{"formula": "rock-salt BaO", "sg": "Fm-3m", "case": "P substituting for O, 1 in 16", "xc": "r2SCAN", "net spin moment of the cell [μB]": 1}
{"formula": "Mg2Si", "sg": "Fm-3m", "case": "W substituting for Mg, 1 in 32", "xc": "r2SCAN", "remark": "doubtful: the moment doesn't fit the electron count, so bands are partly filled on this k-mesh", "net spin moment of the cell [μB]": 3.783, "largest spin moment on one atom [μB]": 1.619}
{"formula": "Rh3HfB", "sg": "Pm-3m", "case": "neutral V_Hf, 35-site supercell", "xc": "PBEsol", "remark": "doubtful: the moment doesn't fit the electron count, so bands are partly filled on this k-mesh", "net spin moment of the cell [μB]": 0.849, "largest spin moment on one atom [μB]": 0.042}
{"formula": "AgMgCl3", "sg": "R-3", "case": "neutral V_Ag, 40-site supercell", "xc": "r2SCAN+D4", "net spin moment of the cell [μB]": 1, "largest spin moment on one atom [μB]": 0.202}